Calculated properties

Compound, System, Method, Remark, Post-relaxation distance from the vacant lattice site to the closest Zr [Å], Post-relaxation distance from the vacant lattice site to the closest O [Å], Post-relaxation distance from the vacant lattice site to the closest Hf [Å], Post-relaxation distance from the vacant lattice site to the closest Ag [Å], Shortest O–Ag separation of the relocated O after relaxation [Å]
polar Pca2_1 Hf0.5Zr0.5O2(001) slab between the (111) faces of two silver electrodes shorted together, "8 cation planes thick, ordered alloy, fcc Ag strained to fit the film, abrupt single-domain model, polarization counted from cubic fluorite, polarized from bottom to top, with one O moved from the film's outermost layer into the electrode at the top interface, one per 79 Å², neutral cell", r2SCAN+rVV10, not checked against measurements, 1.86, 1.83, 2.01, 2.32, 2.22